SG4 predicts that ordered Cd0.2Zn0.8Se0.2Te0.8 (space group Imm2) (remark: without LO-TO splitting) has a top optical phonon of 218 cm-1.
hybrid DFT (HSE06) predicts that zinc metagermanate ilmenite (shear strain of +2.25% between the [0001] and [1-100] directions) has a calculated smallest direct gap of 4.596 eV, an energy relative to the unstrained cell of 0.521 meV/atom and a shear stress of 0.687 GPa.